DFT results

chalcopyrite CdGeP2 (I-42d) was studied in r2SCAN+rVV10, where its density equals 4.62 g/cc, its energy relative to competing phases equals -24 meV per atom and its cohesive energy equals 3.28 eV per atom. When it is measured, the density is 4.48 g/cm³ (chalcopyrite).

Cu2Li2Se4Zr (#121) was studied in r²SCAN, where its density equals 4.43 g/cc, its energy relative to competing phases equals 85 meV per atom and its cohesive energy equals 3.97 eV per atom.

As2Sb4Se3 (#12) was studied in optB86b-vdW, where its density equals 5.87 g/cc, its energy relative to competing phases equals 58 meV per atom and its N(EF) equals 0.08 per eV per atom.

Within r²SCAN, Ga2O9Y4 (#14) is found to have a density of 5.05 g/cc, an energy relative to competing phases of 29 meV per atom and a cohesive energy of 6.46 eV per atom.

B2Cr3 (#127) (nonmagnetic calculation) was studied in r²SCAN, where its density equals 6.71 g/cc, its cohesive energy equals 4.87 eV per atom and its N(EF) equals 0.719 per eV per atom. As measured, B2Cr3 (phase not stated) has a density of 6.1 g/cm³.

cristobalite O2Si (#92) was studied in r²SCAN, where its density equals 2.32 g/cc, its energy relative to competing phases equals 7 meV per atom and its cohesive energy equals 6.46 eV per atom. Measurements on O2Si (P41212) find a density of 2.26 g/cm³ (cristobalite, X-ray density, phase in fly ash sintered at 1200 C, X-ray diffraction) and a cohesive energy of 1855.3 kJ/mol (α-cristobalite, 298 K, enthalpy of atomisation from thermochemical data).

Li2Mo4O13 (#2) was studied in r2SCAN+U, where its density equals 4.01 g/cc and its energy relative to competing phases equals 11 meV per atom.

Co2Al3 (P-3m1) was studied in r²SCAN, where its density equals 4.93 g/cc, its energy relative to competing phases equals 127 meV per atom, its cohesive energy equals 4.40 eV per atom and its N(EF) equals 0.69 per eV per atom.

Within r²SCAN, HfTi3 (P63/mmc) is found to have a density of 7.17 g/cc, an energy relative to competing phases of 45 meV per atom and a N(EF) of 0.88 per eV per atom.

BaSrMgWO6 (F-43m) was studied in r2SCAN+U, where its density equals 6.81 g/cc and its energy relative to competing phases equals 11 meV per atom.

Sr2Sc2O5 (Ima2) was studied in r²SCAN, where its density equals 4.28 g/cc, its energy relative to competing phases equals 32 meV per atom and its cohesive energy equals 6.34 eV per atom.

Mg2P2Sr (#164) was studied in r²SCAN, where its density equals 2.84 g/cc, its energy relative to competing phases equals -126 meV per atom and its cohesive energy equals 3.56 eV per atom.

Cl4Li2Mg (#74) was studied in r2SCAN+rVV10, where its density equals 2.16 g/cc, its energy relative to competing phases equals -1 meV per atom and its cohesive energy equals 3.64 eV per atom.

K2PtTe2 (Immm) was studied in r²SCAN, where its density equals 5.38 g/cc, its energy relative to competing phases equals -45 meV per atom and its cohesive energy equals 3.35 eV per atom.

Al2Se3 (#9) was studied in r²SCAN, where its density equals 3.81 g/cc, its energy relative to competing phases equals -44 meV per atom and its cohesive energy equals 3.96 eV per atom. As measured, it has a density of 3.91 g/cm³ (monoclinic). As measured, Al2Se3 (phase not stated) has a cohesive energy of 3.93 eV per atom (heats of formation).

Within r²SCAN, Na3LaO3 (Pm-3m) is found to have a density of 3.70 g/cc, an energy relative to competing phases of 28 meV per atom and a cohesive energy of 4.45 eV per atom.